Task: estimate the r²SCAN result for Hf2WRu5B2 (P4/mbm).
Answer: interband part of Im ε(ω) at a photon energy of 3 eV 27 and interband part of Im ε(ω) at a photon energy of 5 eV 15

Task: estimate the r2SCAN+rVV10 result for Sr3GeN (Pm-3m).
Answer: interband part of Im ε(ω) at a photon energy of 3 eV 5.7 and interband part of Im ε(ω) at a photon energy of 5 eV 4.8

Task: estimate the r²SCAN result for MoRu4Ga3 (I4/mmm).
Answer: interband part of Im ε(ω) at a photon energy of 0.5 eV 9.2, interband part of Im ε(ω) at a photon energy of 0.75 eV 7.8, interband part of Im ε(ω) at a photon energy of 1 eV 18, interband part of Im ε(ω) at a photon energy of 1.25 eV 29, interband part of Im ε(ω) at a photon energy of 1.5 eV 27 and interband part of Im ε(ω) at a photon energy of 2 eV 26

Task: estimate the r²SCAN result for Ag2Zn5 (C2/m).
Answer: interband part of Im ε(ω) at a photon energy of 0.5 eV 37, interband part of Im ε(ω) at a photon energy of 0.75 eV 45, interband part of Im ε(ω) at a photon energy of 1 eV 51, interband part of Im ε(ω) at a photon energy of 1.25 eV 37, interband part of Im ε(ω) at a photon energy of 1.5 eV 28 and interband part of Im ε(ω) at a photon energy of 2 eV 20

Q: What does r²SCAN give for La8RhZn2 (C2/m)?
A: The interband part of Im ε(ω) at a photon energy of 3 eV is 11 and the interband part of Im ε(ω) at a photon energy of 5 eV is 4.9.

Task: estimate the r²SCAN result for La2AgZn3In4 (P-4m2).
Answer: interband part of Im ε(ω) at a photon energy of 3 eV 14 and interband part of Im ε(ω) at a photon energy of 5 eV 6.2

Task: estimate the r²SCAN result for LaAu4Al4 (P4_2/nmc).
Answer: interband part of Im ε(ω) at a photon energy of 0.5 eV 73, interband part of Im ε(ω) at a photon energy of 0.75 eV 45, interband part of Im ε(ω) at a photon energy of 1 eV 45, interband part of Im ε(ω) at a photon energy of 1.25 eV 37, interband part of Im ε(ω) at a photon energy of 1.5 eV 26 and interband part of Im ε(ω) at a photon energy of 2 eV 21

Q: What does r²SCAN give for La2Pd2Si (C2/c)?
A: The interband part of Im ε(ω) at a photon energy of 3 eV is 11 and the interband part of Im ε(ω) at a photon energy of 5 eV is 9.9.